Simulation summary

Crystal, System, Method, Remark, Result
F on O's site in amorphous In-Zn oxide (In:Zn = 1:3), "at an O site originally bonded to Zn at 1.92 Å, Zn at 2.15 Å, In at 2.17 Å, In at 2.43 Å", DD-PBE0, a learned potential made the glass; not checked against measurements; one site in one model, "ΔE_rxn of O vacancy filling (½F2 reference, charge 0 → +1, E_F = E_C, negative when favored) -4.20 eV; ΔE_rxn of O vacancy filling (½F2 reference, charge +2 → +1, E_F = E_C, negative when favored) -4.68 eV"
N occupying the oxygen site in a-InGaZnO4 cooled from the melt at 3 K/ps, "at an O site originally bonded to Ga at 1.84 Å, Ga at 1.86 Å, In at 2.20 Å", DD-PBE0, "a learned potential made the glass; not checked against measurements, and a related check on crystals missed; one site in one model", "ΔE_rxn of O vacancy filling (½N2 reference, charge 0 → -1, E_F = E_C, negative when favored) -1.23 eV; ΔE_rxn of O vacancy filling (½N2 reference, charge +2 → -1, E_F = E_C, negative when favored) -3.90 eV"
F on O's site in amorphous In-Ga oxide (In:Ga = 1:1), "at an O site originally bonded to Ga at 1.83 Å, In at 2.09 Å, In at 2.10 Å", DD-PBE0, a learned potential made the glass; not checked against measurements; one site in one model, "ΔE_rxn of O vacancy filling (½F2 reference, charge 0 → +1, E_F = E_C, negative when favored) -4.14 eV; ΔE_rxn of O vacancy filling (½F2 reference, charge +2 → +1, E_F = E_C, negative when favored) -4.30 eV"
F-for-O substitution in amorphous In-Ga oxide with 1 In to every 2 Ga, mean over sites, HSE06 (relaxed in HSE06), a learned potential made the glass; not checked against measurements, "ΔE_rxn of O vacancy filling (½F2 reference, charge 0 → +1, E_F = E_C, negative when favored) -4.13 eV; ΔE_rxn of O vacancy filling (½F2 reference, charge +2 → +1, E_F = E_C, negative when favored) -4.58 eV"
N_O in amorphous In-Ga-Zn-O (In:Ga:Zn = 1:1:2), "at an O site originally bonded to Ga at 1.84 Å, Ga at 1.88 Å, Zn at 1.97 Å", r²SCAN, "a learned potential made the glass; not checked against measurements, and a related check on crystals missed; one site in one model", "ΔE_rxn of O vacancy filling (½N2 reference, charge 0 → -1, E_F = E_C, negative when favored) -0.08 eV; ΔE_rxn of O vacancy filling (½N2 reference, charge +2 → -1, E_F = E_C, negative when favored) 0.84 eV"
F-for-O substitution in amorphous Ga-Zn oxide with 5 Ga to every 1 Zn, "at an O site originally bonded to Ga at 1.79 Å, Ga at 1.88 Å, Ga at 1.91 Å", HISS, a learned potential made the glass; not checked against measurements; one site in one model, "ΔE_rxn of O vacancy filling (½F2 reference, charge 0 → +1, E_F = E_C, negative when favored) -2.08 eV"
F-for-O substitution in amorphous Ga-Zn oxide with 1 Ga to every 1 Zn, "at an O site originally bonded to Ga at 1.92 Å, Ga at 1.96 Å, Zn at 2.00 Å, Zn at 2.21 Å", HSE, a learned potential made the glass; not checked against measurements; one site in one model, "ΔE_rxn of O vacancy filling (½F2 reference, charge 0 → +1, E_F = E_C, negative when favored) -4.56 eV; ΔE_rxn of O vacancy filling (½F2 reference, charge +2 → +1, E_F = E_C, negative when favored) -5.43 eV"
Cl-for-O substitution in amorphous In-Zn oxide with 1 In to every 1 Zn, "at an O site originally bonded to Zn at 1.97 Å, In at 2.17 Å, In at 2.17 Å, In at 2.22 Å", DD-PBE0, a learned potential made the glass; not checked against measurements; one site in one model, "ΔE_rxn of O vacancy filling (½Cl2 reference, charge 0 → +1, E_F = E_C, negative when favored) -1.97 eV; ΔE_rxn of O vacancy filling (½Cl2 reference, charge +2 → +1, E_F = E_C, negative when favored) -1.91 eV"